- gas-phase ligand transfer Pt(CH3)2(1,5-cod) + SiH2I2 → Pt(CH3)(1,5-cod)I + SiH2ICH3, cod: 1,5-cyclooctadiene: ωB97X-D3(BJ) Pt-C distance (reacting bond in the first reactant) 2.06 Å, Pt-C Mayer bond order (reacting bond in the first reactant) 0.93, Hirshfeld charge on the Pt in the first reactant 0.36 e, Si-I distance (reacting bond in the second reactant) 2.41 Å, Si-I Mayer bond order (reacting bond in the second reactant) 1.18, Hirshfeld charge on the Si in the second reactant 0.24 e